First-principles data

compound & system & theory & remark & result \\
\hline
a-InGaZnO$_4$ (low density, 5.53 g/cc) & Zn atom (bonded to 4 O; to 5 O without the defect; 3.58 Å from the defect) at interstitial H (charge +1; as a hydroxyl; nearest metals Ga at 2.5 Å, In at 2.7 Å, In at 2.7 Å, In at 2.8 Å and Zn at 3.1 Å) & HSE06 on r2SCAN geometries & such values missed their lab check; a learned potential made the glass & ⁶⁷Zn quadrupole coupling constant (C_Q) -19.4 MHz \\
amorphous In-Zn-O with In:Zn = 1:3 & Zn atom (bonded to 5 O at 2.01 to 2.28 Å), pristine, quenched model 4 & r2SCAN with semicore states & such values missed their lab check; a learned potential made the glass; the sign means little, as η is near 1 & ⁶⁷Zn quadrupole coupling constant (C_Q) 15.1 MHz \\
amorphous In-Zn oxide (In:Zn = 1:5) & Zn atom (bonded to 4 O; 3.61 Å from the defect) at an O vacancy (charge +2; the missing O was bonded to 2 In and 2 Zn; nearest metals In at 1.8 Å, Zn at 2.2 Å, Zn at 2.5 Å, In at 2.9 Å and Zn at 3.2 Å) & LAK on r2SCAN geometries & such values missed their lab check; a learned potential made the glass & ⁶⁷Zn quadrupole coupling constant (C_Q) -12.8 MHz \\
a-In–Ga–Zn–O with cation ratio In:Ga:Zn = 3:2:1 & Zn atom (bonded to 4 O at 1.94 to 2.14 Å), pristine, quenched model 1 & HSE06 on r2SCAN geometries & such values missed their lab check; a learned potential made the glass & ⁶⁷Zn quadrupole coupling constant (C_Q) 30.8 MHz \\
amorphous Ga-Zn oxide (Ga:Zn = 1:5) & Zn atom (bonded to 4 O; 3.47 Å from the defect) (the higher in coupling of 2 such) at an O vacancy (charge +2; the missing O was bonded to 4 Zn; nearest metals Zn at 2.1 Å, Zn at 2.3 Å, Zn at 2.3 Å, Zn at 2.4 Å and Zn at 2.9 Å) & r2SCAN meta-GGA & such values missed their lab check; a learned potential made the glass & ⁶⁷Zn quadrupole coupling constant (C_Q) 20.3 MHz; EFG asymmetry parameter η 0.65 \\
amorphous In-Ga-Zn oxide (In:Ga:Zn = 1:3:6) & Zn atom (with a share of the trapped electrons; neighbours O at 1.90, 2.00 and 2.01 Å; nearest metal In at 2.60 Å; 2.64 Å from the defect) at interstitial H (charge -1; as a hydroxyl; nearest metals Zn at 2.4 Å, Ga at 2.4 Å, Zn at 2.6 Å, Ga at 2.9 Å and Zn at 3.2 Å) & r2SCAN meta-GGA & such values missed their lab check; a learned potential made the glass; it may ionize in a larger cell; metals trap two of the electrons, and in HSE06 such forms are almost never as stable as charge +1 & ⁶⁷Zn quadrupole coupling constant (C_Q) -15.6 MHz; EFG asymmetry parameter η 0.48 \\
a-In–Ga–Zn–O with cation ratio In:Ga:Zn = 5:1:6 & Zn atom (bonded to 4 O; 3.43 Å from the defect) at an O vacancy holding one H (charge -1; as H on metal; the missing O was bonded to 1 In, 1 Ga and 1 Zn; nearest metals Ga at 1.6 Å, In at 2.2 Å, Zn at 2.9 Å, In at 3.3 Å and In at 3.5 Å) & LAK on r2SCAN geometries & such values missed their lab check; a learned potential made the glass; it may ionize in a larger cell; metals trap two of the electrons, and in HSE06 such forms are almost never as stable as charge +1 & ⁶⁷Zn quadrupole coupling constant (C_Q) 22.4 MHz \\
a-In–Ga–Zn–O with cation ratio In:Ga:Zn = 4:2:3 & Zn atom (bonded to 4 O; 3.86 Å from the defect) at an O vacancy holding two H (charge 0; as two H on metals; the missing O was bonded to 3 In; nearest metals In at 1.9 Å, In at 2.2 Å, In at 2.3 Å, Zn at 2.9 Å and Zn at 3.2 Å) & LAK on r2SCAN geometries & such values missed their lab check; a learned potential made the glass & ⁶⁷Zn quadrupole coupling constant (C_Q) -29.5 MHz \\
amorphous Ga-Zn-O with Ga:Zn = 1:2 & Zn atom (bonded to 4 O; 3.27 Å from the defect) at an O vacancy holding one H (charge -1; as H on metal; the missing O was bonded to 4 Zn; nearest metals Zn at 1.6 Å, Zn at 1.8 Å, Zn at 1.9 Å, Zn at 2.1 Å and Zn at 2.9 Å) & r2SCAN meta-GGA & such values missed their lab check; a learned potential made the glass; it may ionize in a larger cell; metals trap two of the electrons, and in HSE06 such forms are almost never as stable as charge +1 & ⁶⁷Zn quadrupole coupling constant (C_Q) -8.0 MHz; EFG asymmetry parameter η 0.67 \\
amorphous In-Ga-Zn oxide (In:Ga:Zn = 1:1:2) & Zn atom (bonded to 4 O; 3.47 Å from the defect) at an O vacancy (charge 0; the missing O was bonded to 2 In and 2 Zn; nearest metals Zn at 1.7 Å, In at 1.8 Å, In at 2.5 Å, Zn at 2.6 Å and Zn at 3.5 Å) & r2SCAN meta-GGA & such values missed their lab check; a learned potential made the glass & ⁶⁷Zn quadrupole coupling constant (C_Q) 28.5 MHz; EFG asymmetry parameter η 0.69 \\
a-In–Ga–Zn–O with cation ratio In:Ga:Zn = 1:1:4 & Zn atom (bonded to 4 O at 1.88 to 2.08 Å) (the 2nd highest in coupling of 3 such), pristine, quenched model 2 & r2SCAN with semicore states & such values missed their lab check; a learned potential made the glass & ⁶⁷Zn quadrupole coupling constant (C_Q) -21.9 MHz \\
amorphous In-Ga-Zn oxide (In:Ga:Zn = 3:1:2) & Zn atom (bonded to 4 O at 1.95 to 2.07 Å), defect-free, quenched sample 7 & r2SCAN with semicore states & such values missed their lab check; a learned potential made the glass & ⁶⁷Zn quadrupole coupling constant (C_Q) -15.1 MHz \\